DFT results

| compound | space group | case | method | remark | result | experiment |
|---|---|---|---|---|---|---|
| CoRuAl<sub>6</sub> | R3m, no. 160 | - | SevenNet-0 (machine-learned potential) | without LO-TO splitting | highest optical phonon frequency at Γ 406 cm^-1 | - |
| Ag2TeCl6 | R3 | R3 order with 33% unlike pairs | PET-OMAD-S+D3(BJ) (machine-learned potential) | doubtful: a label or description may not fit the structure that was computed | total energy minus that of the R-3 configuration in which 67% of pairs are unlike 46.90 meV atom⁻¹ | - |
| Ba<sub>2</sub>PbMnO<sub>6</sub> | P-3m1, no. 164 | magnetic moments in a 120° spiral | hybrid DFT (HSE06) | doubtful | energy relative to the solution from a ferromagnetic initial guess -10.79 meV per Mn atom | - |
| FeCo<sub>2</sub>Ge | P4/mmm, no. 123 | - | DFT (r2SCAN) | - | net magnetic moment μ 1.45 Bohr magnetons per atom | FeCo2Ge (L2_1, Fm-3m): saturation moment per atom = 1.43 μB |
| CsRb3Cd4O2S4 | P1 | - | hybrid DFT (HSE06) | - | calculated VBM–CBM gap 2.77 eV | - |
| silicon carbide | P3m1, no. 156 | (11-20) in-plane biaxial strain of -1% | revTPSS | - | hole eff. mass (directional harmonic avg.) 0.572 m0 | unstrained SiC (α, P63mc): hole mass = 1 m_e (weighted average) |
| LuAg<sub>7</sub>O<sub>12</sub> | Im-3, no. 204 | - | DFT (r2SCAN) | - | average DOS within approximately ±0.4 eV of the Fermi level 0.327 states/eV per atom | - |
| Cr<sub>2</sub>PtPdNi<sub>2</sub> | P4/mmm, no. 123 | - | PET-OMat-S (machine-learned potential) | not the ground state | Hill-averaged shear modulus G<sub>H</sub> 98.30 GPa; Hill Young's modulus E<sub>H</sub> 251.9 GPa; second-order elastic constant C<sub>11</sub> 370.4 GPa; second-order elastic constant C<sub>12</sub> 81.82 GPa; second-order elastic constant C<sub>13</sub> 138.5 GPa; second-order elastic constant C<sub>33</sub> 273.4 GPa | - |